Computed values

TaNbIr2 (No. 123) by r2SCAN → C_abs/V of a small sphere in water (400–700 nm) 8.0 μm²/μm³, C_abs/V of a small sphere in water (700–1350 nm) 7.6 μm²/μm³
Cu6TiNbTe8 (No. 115) by r2SCAN+rVV10 → Te 5s orbital occupancy per atom 1.8, DOS-weighted average of E − EF over occupied Te 5s states -11.08 eV, Te 5p orbital occupancy per atom 4.5, DOS-weighted average of E − EF over occupied Te 5p states -2.65 eV
RbAuPo2 (No. 127) by r2SCAN+rVV10 → in-plane (ab) electron effective mass 1.5 m_0, electron effective mass along [001] 0.23 m_0
ScHfZnAl (No. 99) by r2SCAN → net spin magnetisation including spin-orbit coupling 0.14 μB per formula unit
MgPt4 (No. 87) by r2SCAN → avg. Im ε_inter for λ from 800 to 2500 nm 49
Mo8P5 (Pm) by r2SCAN (remark: metallic, and in good metals electrons carry most of the heat) → electron thermal conductivity ke at 300 K (WF law) 7.6 W/m-K, B/G 2.04, longitudinal elastic wave velocity (vl) 6.99 km/s, vt 3.81 km/s, average sound velocity 4.25 km/s, Debye temp. 521 K, amorphous limit of the lattice thermal conductivity 1.4 W/m-K
Ba2Pd4Sn3Sb (No. 115), Sb-121 Mossbauer data by r2SCAN → Sb Mössbauer isomer shift with respect to InSb 0.09 mm/s, quadrupolar coupling constant at the Sb nucleus 8.83 mm/s, Sb-site Vzz -20.1 ×10²¹ V/m², Sb-site field-gradient asymmetry parameter 0.00
Na2Sc2HfSe6 (No. 12) by r2SCAN → r²SCAN bandgap excluding SOC 1.41 eV
Ca3La3Ni4 (No. 38) by r2SCAN → elastic constant C11 60.3 GPa, elastic constant C12 32.2 GPa, elastic constant C13 34.0 GPa, elastic constant C22 68.4 GPa, elastic constant C23 25.8 GPa, elastic constant C33 51.1 GPa
LaCo4Si (No. 65) by r2SCAN → E_form -0.2 eV per atom
La3RhPd2Sn3 (No. 189) by r2SCAN → Drude plasma frequency 2.65 eV, RMS Fermi velocity 4.42 ×10⁵ m/s, ρ·λ 32.3 ×10⁻¹⁶ Ω m², ωp,min 2.31 eV, plasma frequency along the direction where it is highest 3.22 eV, resistivity scaling figure of merit ρλ for the best axis 21.5 ×10⁻¹⁶ Ω m²
CoAuZn5 (No. 123) by r2SCAN → Drude plasma frequency 5.05 eV, RMS Fermi velocity 6.34 ×10⁵ m/s, ρ·λ 14.0 ×10⁻¹⁶ Ω m², ωp,min 3.47 eV, plasma frequency along the direction where it is highest 5.68 eV, resistivity scaling figure of merit ρλ for the best axis 11.9 ×10⁻¹⁶ Ω m²
La2MgAs2 (No. 127) by r2SCAN+rVV10 → electronic DOS at the Fermi energy 0.12 per eV per atom
WIr (No. 123) by r2SCAN → electronic DOS at the Fermi energy 0.40 per eV per atom
ZnB9N (No. 166) by r2SCAN → E_form -0.2 eV per atom
Cs2Ag2PbF6 (C2/m) by r2SCAN shifted to the HSE06 gap → long-wavelength refractive index 1.68, electronic contribution to the dielectric constant 2.81, n at 589 nm 1.70, Δn (long-wavelength limit) 0.043, refractive-index anisotropy at 589 nm 0.046, Abbe's number 31
K3In3RhO8 (R-3m) by r2SCAN → effective density of states in the valence band at 300 K 2.8e+20 cm^-3, splitting between the top valence band and the next same-spin band 0.00 eV, energy separation between the spin-up and spin-down valence-band maxima 0.21 eV
C18H14O4 (No. 2) by r2SCAN+rVV10 shifted to the HSE06 gap → principal index of refraction at λ = 589 nm with vibration direction 37° from c 1.55, refractive index for 589 nm light polarised at an angle of 28° to the b-axis 2.01, real part of the refractive index at 589 nm with the electric field 32° off the a axis 2.13
Ti2Mn2Sn (No. 65) by r2SCAN → orbital-resolved DOS at EF for Ti 3d (eV⁻¹ per Ti atom) 0.92, orbital-resolved DOS at EF for Mn 3d (eV⁻¹ per Mn atom) 0.55, orbital-resolved DOS at EF for Sn 5s (eV⁻¹ per Sn atom) 0.066, orbital-resolved DOS at EF for Sn 5p (eV⁻¹ per Sn atom) 0.27
La2NiSnO6 (No. 148) by r2SCAN+U → asymptotic Curie temperature -33 K
Au3Zn2Ga2 (No. 12) by r2SCAN → imaginary dielectric function ε2 (interband only) at 3 eV 9.6, imaginary dielectric function ε2 (interband only) at 5 eV 4.3
Li6ZnF8 (Fm-3m) by r2SCAN → Zn–F nearest-neighbor distance 1.99 angstrom, Li–F nearest-neighbor distance 2.04 angstrom
KInAl2Cl8 (No. 148) by r2SCAN+rVV10 → mean atoms-in-molecules (AIM) basin volume for K 23.0 Å³, mean atoms-in-molecules (AIM) basin volume for In 32.7 Å³, mean atoms-in-molecules (AIM) basin volume for Al 4.5 Å³, mean atoms-in-molecules (AIM) basin volume for Cl 34.0 Å³
SrCa2Cu (Cmcm) by r2SCAN → Cu 3d orbital occupancy per atom 9.9, DOS-weighted average of E − EF over occupied Cu 3d states -2.90 eV